Computed values

| formula | case | functional | remark | substitution energy per O replaced with 2 Cl, relative to the clean slab, with HCl as reactant and H2O as by-product (negative if exothermic) [eV] |
|---|---|---|---|---|
| a free-standing (101) film of 8 cation layers cut from polar orthorhombic (Pca21) HfO2 | polar axis c, with 1 × (O replaced by 2 Cl) on each face per 36 Å² cell | PBEsol on r²SCAN+rVV10 geometries | not checked against measurements; includes the effect of the field from its faces' net charge; the bare film is only metastable; it may have no barrier to the lower form; only metastable | -2.508 |